With r²SCAN+U, we obtain for trigonal Sr3Co3O8 (strontium cobalt oxide) (#147) a net magnetic moment of 0.50 μB per atom.